Calculated properties

We ran r2SCAN+rVV10 on a neutral Ag vacancy in AgZn3InS5 in C2221 and found that its total magnetic moment change ΔM upon vacancy formation is 0.00 μB.

When Nb3Sb in Pm-3n is calculated with RPBE, the hydrogen adsorption energy calculated with the RPBE functional is -0.80 eV.

We ran r2SCAN+rVV10 on BiSnSe2F(111) surface in P4/nmm and found that its surface formation energy is 0.34 J/m².

When Y31MoAg32 in Im-3m is calculated with r²SCAN, the G is 28 GPa and the Young's modulus of elasticity is 74 GPa.

We ran DD-r2SCANH with spin-orbit coupling on LiBi9Si6O26 in P3 and found that its DD-r²SCANH direct–fundamental gap difference Eg,dir − Eg is 0.20 eV.

When Sr8Cr7MoO32 in P1 is calculated with r²SCAN, the enthalpy of formation is -2.57 eV/atom.

We ran the study of doping limits (r2SCAN+rVV10, against HSE06's band edges) on Bi14Te13S8 in R3 and found that its n-type doping limit below the conduction band minimum is -0.28 eV.

We ran r²SCAN on a dilute As solute in Ti2V2C3 in C2/m and found that its solution energy of As on the C site is 2.15 eV, its enthalpy of solution of As substituting for C at the solubility limit is 3.68 eV and its relaxation volume of As on the C site is 14.1 Å³.